{"formula": "CuCo2", "sg": "P-3m1, trigonal", "case": "Fe(Co) (site 1 of 4), 12.5% Fe", "xc": "DFT (LDA)", "DOS within ~0.4 eV of E_F [states/eV per atom]": 0.967, "spin polarization near the Fermi level [%]": -39.36, "net μ_spin per cell [Bohr magnetons]": 12.93, "maximum spin magnetic moment on a single atom [Bohr magnetons]": 2.210}